Computed values

We ran r²SCAN+rVV10 on rev-vdW-DF2 geometries on an ordered monolayer of the carboxylic acid C12H22O2 (R-COOH → RCOO* + ½ H2, R = undec-10-enyl) on bare Au(111) (4.58 molecules per nm², 1 per cell) (remark: this kind of calculation missed its lab check; such changes were mostly too negative; without the herringbone reconstruction) and found that its change in work function on coating is -0.46 eV.

We ran rev-vdW-DF2 on an ordered monolayer of the phosphonic acid C4H11O3P (R-PO(OH)2 → RPO3H* + ½ H2, R = butyl) on bare Al(111) surface (coverage 4.84 molecules nm⁻², 1 per surface cell) (remark: this kind of calculation missed its lab check; such changes were mostly too negative; a thicker slab binds a little more weakly) and found that its change in work function on coating is -2.14 eV.